{"formula": "amorphous InGaZnO4 (cooled at 3 K/ps)", "case": "Ga atom (bonded to 4 O; 3.10 Å from the defect) at an O vacancy (charge 0; the missing O was bonded to 1 In, 1 Ga and 1 Zn; nearest metals In at 1.7 Å, Zn at 2.0 Å, Ga at 2.1 Å, Zn at 2.8 Å and Ga at 3.1 Å)", "xc": "HSE06 on r2SCAN geometries", "remark": "such values missed their lab check; a learned potential made the glass; it may ionize in a larger cell", "⁷¹Ga NMR quadrupolar coupling parameter C_Q [MHz]": 33.1}
{"formula": "amorphous Ga2O3", "case": "Ga atom (bonded to 5 O at 1.84 to 2.01 Å), defect-free, quenched sample 4", "xc": "r2SCAN with semicore states", "remark": "such values missed their lab check; a learned potential made the glass", "⁷¹Ga NMR quadrupolar coupling parameter C_Q [MHz]": -11.3}